Calculated properties

| crystal | case | method | remark | result |
|---|---|---|---|---|
| bare Ru(0001) | reaction Ru(tmm)(CO)3 → Ru(tmm)(CO)2* + CO* (Ru(tmm)(CO)3 = tricarbonyl(trimethylenemethane)ruthenium) at a full inhibitor layer of 3-hexyne (bound by hexyne → C6H9* + ½ H2; 3.2 per nm²), less one molecule per cell,, 1.57 nm² cell, gas at 10 Pa | transition-state theory on rev-vdW-DF2//r2SCAN+rVV10 | not checked against measurements; from a constrained structure, not a true saddle; the inhibitors move aside, over an unknown barrier; the top may be a constrained point on the way into the layer; with estimated vibrations | log10 of the net turnover frequency in s⁻¹ at 150 °C, neglecting competing reactions -14.1; log10 of the net turnover frequency in s⁻¹ at 250 °C, neglecting competing reactions -11.6; log10 of the net turnover frequency in s⁻¹ at 350 °C, neglecting competing reactions -9.8 |
| a-SiO2 (4.1 OH/nm²) | reaction O-H* + Ru(dmpd)2 → O-Ru(dmpd)* + Hdmpd (Ru(dmpd)2 = bis(2,4-dimethylpentadienyl)ruthenium) at a full inhibitor layer of (dimethylamino)trimethylsilane (bound by SiMe3(NMe2) + H* → SiC3H9* + C2H7N; 2.8 per nm²), less one molecule per cell,, cell footprint 1.45 nm², gas pressure set to 10 Pa | transition-state theory on r2SCAN+rVV10 | not checked against measurements; one patch of a glass that a learned potential made; the slab has a lower form; with estimated vibrations | log10 of the net turnover frequency in s⁻¹ at 150 °C, neglecting competing reactions -9.3; log10 of the net turnover frequency in s⁻¹ at 250 °C, neglecting competing reactions -7.8; log10 of the net turnover frequency in s⁻¹ at 350 °C, neglecting competing reactions -6.7 |
| hydroxylated monoclinic ZrO2(-111), with 4.5 bridging OH per nm² | reaction [C4H8O]H* + Ru(EtCp)2 → [C4H8O]Ru(EtCp)* + EtCpH (Ru(EtCp)2 = bis(ethylcyclopentadienyl)ruthenium) at a full inhibitor layer of butanal (bound by butanal + H* → C4H9O*; 3.0 per nm²), less one molecule per cell,, 1.33 nm² cell, gas at 10 Pa | transition-state theory on r2SCAN+rVV10 | not checked against measurements; an unconfirmed saddle; the separated products may be too high; with estimated vibrations | log10 of the net turnover frequency in s⁻¹ at 150 °C, neglecting competing reactions -20.7; log10 of the net turnover frequency in s⁻¹ at 250 °C, neglecting competing reactions -17.1; log10 of the net turnover frequency in s⁻¹ at 350 °C, neglecting competing reactions -14.6 |
| amorphous Si3N4 surface with 4.3 NH2 nm⁻² and 4.3 NH nm⁻² | reaction N-H* + Ru(EtCp)2 → N-Ru(EtCp)* + EtCpH (Ru(EtCp)2 = bis(ethylcyclopentadienyl)ruthenium) at a full inhibitor layer of acetic acid (bound by AcOH + NH2* → C2H3O2* + NH3; 4.3 per nm²), less one molecule per cell,, cell footprint 1.16 nm², gas pressure set to 10 Pa | transition-state theory on r2SCAN+rVV10 | not checked against measurements; a spectator ligand has slipped on or left its metal; an unconfirmed saddle; its edge-sharing tetrahedra may be unusually reactive; one patch of a glass that a learned potential made; the separated products may be too high; the slab has a lower form; with estimated vibrations | log10 of the net turnover frequency in s⁻¹ at 150 °C, neglecting competing reactions -27.3; log10 of the net turnover frequency in s⁻¹ at 250 °C, neglecting competing reactions -22.3; log10 of the net turnover frequency in s⁻¹ at 350 °C, neglecting competing reactions -18.9 |
| clean Cu(111) | reaction RuCp2 → C10H9Ru* + H* (by C-H scission; RuCp2 = bis(cyclopentadienyl)ruthenium) at a full inhibitor layer of butylphosphonic acid (bound by BuPO3H2 → PC4H10O3* + ½ H2; 5.4 per nm²), less one molecule per cell,, cell footprint 1.48 nm², gas pressure set to 10 Pa | transition-state theory on r2SCAN+rVV10 | not checked against measurements; a higher saddle may lie on the way; an unconfirmed saddle; assumes that the H is carried off; the inhibitors move aside, over an unknown barrier; the reference layer relaxed to a lower form; with estimated vibrations | log10 of the net turnover frequency in s⁻¹ at 150 °C, neglecting competing reactions -34.3; log10 of the net turnover frequency in s⁻¹ at 250 °C, neglecting competing reactions -27.7; log10 of the net turnover frequency in s⁻¹ at 350 °C, neglecting competing reactions -23.2 |
| bare W(110) | reaction Ta(NMe2)5 → Ta(NMe2)4* + NMe2* (Ta(NMe2)5 = pentakis(dimethylamido)tantalum) at a full inhibitor layer of butanethiol (bound by BuSH → C4H9* + S* + ½ H2; 2.7 per nm²), 1.48 nm² cell, gas at 10 Pa | transition-state theory on r2SCAN+rVV10 | not checked against measurements; a product has no bond to the surface, and might desorb; an unconfirmed saddle; the inhibitors move aside, over an unknown barrier; the product can fall back, so it assumes a further step that takes 1 s; with estimated vibrations | log10 of the net turnover frequency in s⁻¹ at 150 °C, neglecting competing reactions -20.5; log10 of the net turnover frequency in s⁻¹ at 250 °C, neglecting competing reactions -19.4; log10 of the net turnover frequency in s⁻¹ at 350 °C, neglecting competing reactions -19.2 |
| a-Si2N2O surface with 1.7 NH2 nm⁻², 3.4 OH nm⁻² and 3.4 NH nm⁻² | reaction N-H* + SiMe3(NMe2) → N-SiMe3* + HNMe2 (SiMe3(NMe2) = (dimethylamino)trimethylsilane), cell footprint 1.18 nm², gas pressure set to 10 Pa | transition-state theory on HSE06-D3(BJ)//r2SCAN+rVV10 | r2SCAN+rVV10 missed its lab check on sticking probabilities; its edge-sharing tetrahedra may be unusually reactive; one patch of a glass that a learned potential made; the slab has a lower form; with estimated vibrations | log10 of the net turnover frequency in s⁻¹ at 150 °C, neglecting competing reactions -8.2; log10 of the net turnover frequency in s⁻¹ at 250 °C, neglecting competing reactions -7.2; log10 of the net turnover frequency in s⁻¹ at 350 °C, neglecting competing reactions -6.4; log10 of the net turnover frequency in s⁻¹ at 450 °C, neglecting competing reactions -5.9 |
| amorphous Al2O3 with 7.2 OH per nm² | reaction [C2H3O2]* + Ru(tmm)(CO)3 → [C2H3O2]Ru(tmm)(CO)2* + CO (Ru(tmm)(CO)3 = tricarbonyl(trimethylenemethane)ruthenium) at a full inhibitor layer of acetic acid (bound by AcOH + OH* → C2H3O2* + H2O; 5.4 per nm²), 1.11 nm² cell, gas at 10 Pa | transition-state theory on rev-vdW-DF2//r2SCAN+rVV10 | not checked against measurements; an unconfirmed saddle; one patch of a glass that a learned potential made; the reference layer relaxed to a lower form; the slab has a lower form; with estimated vibrations | log10 of the net turnover frequency in s⁻¹ at 150 °C, neglecting competing reactions -17.6; log10 of the net turnover frequency in s⁻¹ at 250 °C, neglecting competing reactions -14.6; log10 of the net turnover frequency in s⁻¹ at 350 °C, neglecting competing reactions -12.5 |
| amorphous MoO3 surface bearing 4.1 OH groups per square nanometer, a model of the native oxide on Mo metal | reaction [C6H6N]* + HfCl4 → Cl* + [C6H6N]HfCl3 at a full inhibitor layer of aniline (bound by aniline + OH* → C6H6N* + H2O; 2.7 per nm²), cell footprint 1.46 nm², gas pressure set to 10 Pa | transition-state theory on rev-vdW-DF2//r2SCAN+rVV10 | not checked against measurements; from a constrained structure, not a true saddle; one patch of a glass that a learned potential made; the products lie above the transition state; with estimated vibrations | log10 of the net turnover frequency in s⁻¹ at 150 °C, neglecting competing reactions -7.2; log10 of the net turnover frequency in s⁻¹ at 250 °C, neglecting competing reactions -5.9; log10 of the net turnover frequency in s⁻¹ at 350 °C, neglecting competing reactions -5.1 |
| amorphous RuO2 film on Ru(0001) bearing 3.8 OH/nm² (model of the native oxide on Ru) | reaction HfCl4 → HfCl3* + Cl* at a full inhibitor layer of (dimethylamino)trimethylsilane (bound by SiMe3(NMe2) + H* → SiC3H9* + C2H7N; 2.5 per nm²), less one molecule per cell,, cell footprint 1.57 nm², gas pressure set to 10 Pa | transition-state theory on rev-vdW-DF2//r2SCAN+rVV10 | not checked against measurements; its electronic state is in doubt; one patch of a glass that a learned potential made; the product can fall back, so it assumes a further step that takes 1 s; with estimated vibrations | log10 of the net turnover frequency in s⁻¹ at 150 °C, neglecting competing reactions -5.8; log10 of the net turnover frequency in s⁻¹ at 250 °C, neglecting competing reactions -4.6; log10 of the net turnover frequency in s⁻¹ at 350 °C, neglecting competing reactions -3.9 |
| amorphous WO3 with 4.1 × 10¹⁴ OH/cm² (model of W native oxide) | reaction [C2H5O]* + MoO2Cl2 → Cl* + [C2H5O]MoO2Cl at a full inhibitor layer of ethanol (bound by EtOH + OH* → C2H5O* + H2O; 3.4 per nm²), less one molecule per cell,, cell footprint 1.46 nm², gas pressure set to 10 Pa | transition-state theory on HSE06-D3(BJ)//r2SCAN+rVV10 | not checked against measurements; from a constrained structure, not a true saddle; one patch of a glass that a learned potential made; the true top may be higher; with estimated vibrations | log10 of the net turnover frequency in s⁻¹ at 250 °C, neglecting competing reactions -3.5; log10 of the net turnover frequency in s⁻¹ at 400 °C, neglecting competing reactions -2.9; log10 of the net turnover frequency in s⁻¹ at 550 °C, neglecting competing reactions -2.5 |
| a-InGaZnO4 (6.9 OH/nm²) | reaction O-H* + Ru(tmm)(CO)3 → O-Ru(CO)3(tmm·H)* (Ru(tmm)(CO)3 = tricarbonyl(trimethylenemethane)ruthenium), cell footprint 1.16 nm², gas pressure set to 10 Pa | transition-state theory on ωB97M-V//r2SCAN+rVV10 | r2SCAN+rVV10 missed its lab check on sticking probabilities; a lower path may exist; one patch of a glass that a learned potential made; the product can fall back, so it assumes a further step that takes 1 s; the saddle may be that of another motion; the slab has a lower form | log10 of the net turnover frequency in s⁻¹ at 150 °C, neglecting competing reactions -7.9; log10 of the net turnover frequency in s⁻¹ at 250 °C, neglecting competing reactions -7.3; log10 of the net turnover frequency in s⁻¹ at 350 °C, neglecting competing reactions -8.3; log10 of the net turnover frequency in s⁻¹ at 450 °C, neglecting competing reactions -9.0 |
| a-HfO2 (6.7 OH/nm²) | reaction Hf(NEtMe)4 → HfC12H32N4(H)* (in which the surface's O-H bond parts, with what it took from the surface in brackets; Hf(NEtMe)4 = tetrakis(ethylmethylamido)hafnium) at a full inhibitor layer of trimethoxy(propyl)silane (bound by Si(nPr)(OMe)3 + H* → SiC5H13O2* + CH4O; 2.5 per nm²), less one molecule per cell,, cell footprint 1.19 nm², gas pressure set to 10 Pa | transition-state theory on optB88-vdW//r2SCAN+rVV10 | not checked against measurements; crowded by its periodic images; one patch of a glass that a learned potential made; the product can fall back, so it assumes a further step that takes 1 s; with estimated vibrations | log10 of the net turnover frequency in s⁻¹ at 150 °C, neglecting competing reactions -7.3; log10 of the net turnover frequency in s⁻¹ at 250 °C, neglecting competing reactions -9.8; log10 of the net turnover frequency in s⁻¹ at 350 °C, neglecting competing reactions -11.5 |
| bare TiN(100) | reaction Ru(PhEt)(Et-chd) → Ru(PhEt)* + Et-chd* (Ru(PhEt)(Et-chd) = (1-ethyl-1,4-cyclohexadiene)(ethylbenzene)ruthenium) at a full inhibitor layer of aniline (bound by aniline → C6H6N* + ½ H2; 4.5 per nm²), 1.78 nm² cell, gas at 10 Pa | transition-state theory on r2SCAN+rVV10 | not checked against measurements; a structure isn't fully relaxed; a surface atom is drawn up, over an unknown barrier; from a constrained structure, not a true saddle; its electronic state is in doubt; the final products' energy is unknown; with estimated vibrations | log10 of the net turnover frequency in s⁻¹ at 150 °C, neglecting competing reactions -66.1; log10 of the net turnover frequency in s⁻¹ at 250 °C, neglecting competing reactions -53.7; log10 of the net turnover frequency in s⁻¹ at 350 °C, neglecting competing reactions -45.3 |
| hydroxylated hexagonal La2O3(0001) slab with a surface OH concentration of 10.0 nm⁻² | reaction OH* + BuSH → SBu* + H2O (BuSH = butanethiol), cell footprint 1.20 nm², gas pressure set to 10 Pa | transition-state theory on HSE06-D3(BJ)//r2SCAN+rVV10 | r2SCAN+rVV10 missed its lab check on sticking probabilities; an upper limit; includes a rearrangement of the surface; no saddle was found; the slab has a lower form; the surface has many forms, and lower ones may exist | log10 of the net turnover frequency in s⁻¹ at 150 °C, neglecting competing reactions 4.4; log10 of the net turnover frequency in s⁻¹ at 250 °C, neglecting competing reactions 4.4; log10 of the net turnover frequency in s⁻¹ at 350 °C, neglecting competing reactions 4.3; log10 of the net turnover frequency in s⁻¹ at 450 °C, neglecting competing reactions 4.3 |
| bare Mo(110) | reaction Ru(EtCp)(NC4H4) → Ru(EtCp)* + NC4H4* (Ru(EtCp)(NC4H4) = (ethylcyclopentadienyl)(pyrrolyl)ruthenium), 1.12 nm² cell, gas at 10 Pa | transition-state theory on optB88-vdW//r2SCAN+rVV10 | r2SCAN+rVV10 missed its lab check on sticking probabilities; a higher saddle may lie on the way; the adsorbed molecule has a nearly broken bond; the product can fall back, so it assumes a further step that takes 1 s | log10 of the net turnover frequency in s⁻¹ at 150 °C, neglecting competing reactions 0.6; log10 of the net turnover frequency in s⁻¹ at 250 °C, neglecting competing reactions 0.5; log10 of the net turnover frequency in s⁻¹ at 350 °C, neglecting competing reactions 0.4; log10 of the net turnover frequency in s⁻¹ at 450 °C, neglecting competing reactions 0.4 |
| amorphous TiO2 with 4.1 OH per nm² | reaction O-[C4H12NSi]* + MoCl5 → O-MoCl4* + [C4H12NSi]Cl* at a full inhibitor layer of bis(dimethylamino)dimethylsilane (bound by SiMe2(NMe2)2 + H* → SiC4H12N* + C2H7N; 2.0 per nm²), less one molecule per cell,, 1.46 nm² cell, gas at 10 Pa | transition-state theory on r2SCAN+rVV10 | not checked against measurements; an unconfirmed saddle; one patch of a glass that a learned potential made; the product can fall back, so it assumes a further step that takes 1 s; with estimated vibrations | log10 of the net turnover frequency in s⁻¹ at 250 °C, neglecting competing reactions -7.2; log10 of the net turnover frequency in s⁻¹ at 400 °C, neglecting competing reactions -7.8; log10 of the net turnover frequency in s⁻¹ at 550 °C, neglecting competing reactions -8.9 |
| bare (001) face of TiSi2 in the C54 structure (Strukturbericht notation) | reaction Mo(NMe2)4 → Mo(NMe2)3* + NMe2* (Mo(NMe2)4 = tetrakis(dimethylamido)molybdenum), cell footprint 1.57 nm², gas pressure set to 10 Pa | transition-state theory on optB88-vdW//r2SCAN+rVV10 | r2SCAN+rVV10 missed its lab check on sticking probabilities; a structure isn't fully relaxed; its electronic state is in doubt; other bonds change too; the product can fall back, so it assumes a further step that takes 1 s; the slab has a lower form; with estimated vibrations | log10 of the net turnover frequency in s⁻¹ at 150 °C, neglecting competing reactions -4.2; log10 of the net turnover frequency in s⁻¹ at 250 °C, neglecting competing reactions -3.6; log10 of the net turnover frequency in s⁻¹ at 350 °C, neglecting competing reactions -3.2; log10 of the net turnover frequency in s⁻¹ at 450 °C, neglecting competing reactions -2.9 |
| a-Ta2O5 (4.7 OH/nm²) | reaction C6H6N* + H2 → aniline + H* at a full inhibitor layer of aniline (bound by aniline + OH* → C6H6N* + H2O; 3.9 per nm²), cell footprint 1.27 nm², gas pressure set to 10 Pa | transition-state theory on ωB97M-V//r2SCAN+rVV10 | r2SCAN+rVV10 missed its lab check on layers' densities and losses; one patch of a glass that a learned potential made; the loss may only thin the layer; the slab has a lower form | log10 of the net turnover frequency in s⁻¹ at 150 °C, neglecting competing reactions -15.2; log10 of the net turnover frequency in s⁻¹ at 250 °C, neglecting competing reactions -11.8; log10 of the net turnover frequency in s⁻¹ at 350 °C, neglecting competing reactions -9.5; log10 of the net turnover frequency in s⁻¹ at 450 °C, neglecting competing reactions -7.8 |
| Si(100)-(2×1) with H-Si-Si-H surface dimers (one H per dimer atom) | reaction BCl3 → BCl2* + Cl* (opening one of the surface's Si-Si bonds), cell footprint 1.18 nm², gas pressure set to 10 Pa | transition-state theory on ωB97M-V//r2SCAN+rVV10 | r2SCAN+rVV10 missed its lab check on sticking probabilities; with estimated vibrations | log10 of the net turnover frequency in s⁻¹ at 150 °C, neglecting competing reactions -20.9; log10 of the net turnover frequency in s⁻¹ at 250 °C, neglecting competing reactions -16.9; log10 of the net turnover frequency in s⁻¹ at 350 °C, neglecting competing reactions -14.1; log10 of the net turnover frequency in s⁻¹ at 450 °C, neglecting competing reactions -12.1 |
| clean Co(0001) | reaction Ru(tmm)(CO)3 → C7H5O3Ru* + H* (by C-H scission; Ru(tmm)(CO)3 = tricarbonyl(trimethylenemethane)ruthenium) at a full inhibitor layer of ethanol (bound by EtOH → C2H5O* + ½ H2; 5.4 per nm²), cell footprint 1.47 nm², gas pressure set to 10 Pa | transition-state theory on rev-vdW-DF2//r2SCAN+rVV10 | not checked against measurements; an unconfirmed saddle; assumes that the H is carried off; the inhibitors move aside, over an unknown barrier; with estimated vibrations | log10 of the net turnover frequency in s⁻¹ at 150 °C, neglecting competing reactions -15.2; log10 of the net turnover frequency in s⁻¹ at 250 °C, neglecting competing reactions -12.6; log10 of the net turnover frequency in s⁻¹ at 350 °C, neglecting competing reactions -10.8 |